DFT results

| Crystal | Space group | Functional | Remark | Highest-frequency Γ mode without LO–TO splitting [cm-1] |
|---|---|---|---|---|
| Sb2GaP2As | Imm2 | PET-OMat-S (machine-learned potential) | without LO-TO splitting | 306 |